Simulation summary

Task: estimate the rev-vdW-DF2 result for WTi2S2Te4 [P3m1].
Answer: computed band gap 0.00 eV